Computed values

According to HISS, V_O near the orthorhombic Hf0.5Zr0.5O2(100)/amorphous Al2O3 interface (0.1 Å into the orthorhombic Hf0.5Zr0.5O2 from interface 2, at a site bonded to 1 Al + 1 Hf + 1 Zr) (remark: one site in one model; shallow levels aren't counted) has a stable charge with the Fermi level at the VBM of orthorhombic Hf0.5Zr0.5O2 of 2 e and a stable charge with the Fermi level at the CBM of orthorhombic Hf0.5Zr0.5O2 of 0.00 e. According to r2SCAN meta-GGA, interstitial O near the interface of orthorhombic Hf0.5Zr0.5O2(100) on amorphous SiO2 (4.4 Å into the amorphous SiO2 from interface 1, bonded to 2 Si at charge 0, bonded to 2 Si at charge -2) (remark: one site in one model; shallow levels aren't counted; the defect moves or rebonds away from this site; its depth differs with its charge) has a stable charge with the Fermi level at the VBM of orthorhombic Hf0.5Zr0.5O2 of 0.00 e and a stable charge with the Fermi level at the CBM of orthorhombic Hf0.5Zr0.5O2 of -2 e.